{"formula": "Ca1 K4 O12 Pu3", "sg": "Im3̄m", "xc": "r²SCAN+U", "absolute value of the spin moment μ_S at the Pu site (SOC included) [μ_B]": 1.79, "total spin magnetization with SOC [μB per formula unit]": 5.66}